First-principles data

Formula & Space group & Case & Method & Result & expt. \\
\hline
rutile TiO2 & P42/mnm, tetragonal & external pressure of 6 GPa & GGA-PBE & lowest optical phonon at the zone centre (negative if imaginary) 82.43 cm⁻¹; mean electronic relative permittivity 7.898; long-wavelength refractive index (mean over directions) 2.810 & TiO2 (rutile, P42/mnm) at ambient pressure: electronic permittivity = 7, refractive index = 2.75 (mean index) \\
CaPbZr2O6 & Pmm2 & - & SevenNet-0 (machine-learned potential) & lowest optical phonon at the zone centre (negative if imaginary) -109.7 cm⁻¹ & - \\